compound  symmetry  system  theory  remark  result
bare wurtzite ZnO(10-10)  -  Si atom (in Cl3Si; bonded to 3 Cl, and to O of the surface) of the adsorbed product of the step Si2Cl6 → SiCl3* + SiCl3* (SiCl3 = trichlorosilyl), coverage 0.75 per nm²  PBEsol ΔSCF on r2SCAN+rVV10 geometries  not checked against measurements; the product may have lower forms  core-level Si 2p3/2 binding-energy shift (relative to Si bonded to 3 Cl and Si in gaseous Si2Cl6) -0.66 eV
4H-SiC  P63mc, hexagonal  niobium atom occupying a silicon lattice site, 4H polytype, charge -1, spin 1, on the quasi-cubic site of Si, about C3v symmetry, nucleus: Si with 4 C at 1.88 to 1.90 Å, 4.52 Å from the atom with the most spin, mean of 3 alike  HSE06  the isotropic part lacks core polarization  principal ²⁹Si hyperfine value (smallest in size) -2.55 MHz; principal ²⁹Si hyperfine value (middle in size) -2.58 MHz; principal ²⁹Si hyperfine value (largest in size) -2.93 MHz
fluorinated m-HfO2(-111) slab with 18.3 F atoms per nm² of surface  -  surface Hf atom (bonded to 4 F and 4 O; 2.2 Å below the adsorbate-free surface's top heavy atom) beside intact adsorbed ZnEt2, coverage 0.76 per nm²  r2SCAN on r2SCAN+rVV10 geometries  the surface is metastable, as it has a lower form; a bond of the surface opens  Bader charge of Hf (ground state) 2.73 e
missing O atom near the interface of amorphous Y2O3 with amorphous SiO2  -  5.3 Å into the amorphous Y2O3 from interface 1, at a site bonded to 3 Y  r2SCAN  one site in one model; a lower structure may be missing; the same calculation in HSE06 missed its lab check  effective correlation energy U (charge +1) 0.61 eV
MgO  Fm-3m  Co on Mg's site, charge +2, spin 1/2, about D3d symmetry, nucleus: Co with 6 O at 1.92 Å, part of the defect and with the most spin  DD-PBE0 on HSE06 geometries  not checked against measurements  quadrupole coupling eQVzz/h of ⁵⁹Co 148 MHz
FeCl2(10-14)  -  reaction Fe(NH3)2* + 2 Cl* → Fe vacancy + FeCl2(NH3)2(g) at a top Fe atom (originally bonded to 5 Cl), 1.50 nm² cell  r2SCAN+rVV10  not checked against measurements; includes a rearrangement of the surface; the vacancy's form may be peculiar to r2SCAN+rVV10  desorption energy of the etch product 2.12 eV
molybdenite (MoS2)  P63/mmc, hexagonal  complex of a chlorine atom occupying a sulfur lattice site and a rhenium atom occupying a molybdenum lattice site, 2H polytype, at the measured lattice, charge 0  r2SCAN  -  Bader charge of S (mean over 2 atoms 4.5 Å from the defect's centre) -0.61 e
tetragonal (P42/nmc) Hf0.5Zr0.5O2 with Se on 1.56% of the anion sites  -  stress-free, one quasi-random Hf16Zr16O63Se cell  LDA  not checked against measurements; the tetragonal cell is distorted, and is tetragonal only on average  shortest edge of the pseudocubic cell 5.053 Å; middle edge of the pseudocubic cell 5.069 Å; longest edge of the pseudocubic cell 5.159 Å